{"compound": "TaNb5Cd3Ag", "space_group": "Amm2", "method": "PBEsol", "bulk modulus [GPa]": 132}
{"compound": "tetragonal YFe2Al2C", "space_group": "P4/mmm", "method": "PBEsol", "average volume per atom [Å3/atom]": 13.4}